With r2SCANh, we obtain for Mg15SnGe8Si8N32 (P1) an energy of formation of -0.92 eV/atom.
With the study of doping limits (r2SCAN+rVV10, against HSE06's band edges), we obtain for Cu2CdGeTe4 (I-42m) a n-type doping limit below the conduction-band bottom of 0.23 eV and a p-type doping limit above the valence-band top of -0.11 eV.
With HSE06 with spin-orbit coupling, we obtain for MgPt3O6 (Cmmm) a calculated band gap of 1.23 eV.
Calculations on a (1 1 0)-oriented surface of double perovskite barium magnesium tungstate (Fm-3m) with DFT (r2SCAN) yield an ionization energy of 5.74 eV.
Calculations on BiCu3Se4 (I-42m) with r2SCAN+rVV10 yield a shear modulus of 17 GPa and a Young's modulus of 46 GPa.
With r2SCAN+rVV10, we obtain for beta-germanium(IV) selenide (P21/c) a density of 4.34 g/cm³, an energy above competing phases of 9 meV/atom and a cohesive energy of 3.45 eV/atom. In the lab, it shows a density of 4.39 g/cm³ (layered, α-GeS2 type). In the lab, GeSe2 (phase not stated) shows a cohesive energy of 3.14 eV per atom (heats of formation).
Calculations on a (0 0 1)-oriented surface of barium metagermanate (P21/c) with G0W0 from r2SCAN, with the vacuum from r2SCAN yield an electron affinity by G0W0 at the most stable face of 1.83 eV and an ionisation energy by G0W0 at the most stable face of 8.04 eV.
With DFT (r2SCAN), we obtain for a (0 0 1)-oriented surface of Zr8Pd3Ag (P4/mmm) an adsorption energy of F by r2SCAN of -2.201 eV.